Formula; Space group; Theory; Remark; Result
AlPd12La3; #123; r²SCAN; metallic, and in good metals electrons carry most of the heat; "bulk/shear modulus ratio 2.93; longitudinal sound velocity 4.27 km/s; transverse wave speed cT 2.07 km/s; vm 2.33 km/s; Debye temperature 266 K; κ_min 0.69 W/(m K)"
W4Hf9As; #194; r²SCAN; -; "Hf-5d N(EF) per eV per Hf atom 0.53; W-5d N(EF) per eV per W atom 0.46; As-4s N(EF) per eV per As atom 0.010; As-4p N(EF) per eV per As atom 0.041"
InMg2Ca8; #44; r²SCAN; -; crystal density 2.03 g/cm³
FrBaAs; Pnma; r2SCAN+rVV10; -; "minimum barium–arsenic bond distance d_min 3.27 Å; minimum francium–arsenic bond distance d_min 3.76 Å"
Y6ZnTe3Se2; C2/m; r2SCAN+rVV10; -; mean interband ε″ (800–2500 nm) 15
InPd15Hf4; #123; r²SCAN; -; "principal component of the electric field gradient at the indium site 1.54 ×10²¹ V/m²; asymmetry parameter of the electric field gradient at In 0.00; size of the In NMR quadrupolar coupling CQ 28.7 MHz; max. NQR freq. (In) 4.79 MHz"
Mg2Rh2IrZn5; P4/mbm; r²SCAN; -; calculated Eg 0.00 eV
HgMnTeO6; P312; r2SCAN+U; -; "E_VBM − E_VBM(opposite spin) 0.05 eV; opposite-spin conduction band edge above the CBM 0.17 eV"
C6H4Cl2; P21/c; HSE06; -; calculated Eg 4.90 eV
NbSBr3; #15; r2SCAN+rVV10; -; "niobium 4d occupation number per atom 3.8; sulfur 3p occupation number per atom 4.0; normalized first moment of the occupied S 3p projected density of states about the VBM -4.28 eV; bromine 4p occupation number per atom 5.3; normalized first moment of the occupied Br 4p projected density of states about the VBM -2.88 eV"
Pt4CrCa2Ge3; #115; r²SCAN; -; DOS at the Fermi level 0.48 per eV per atom
Al6FeGe2; #189; r2SCAN+SOC; -; "MAE per unit volume 0.037 MJ/m³; E_MCA 0.033 meV per magnetic atom"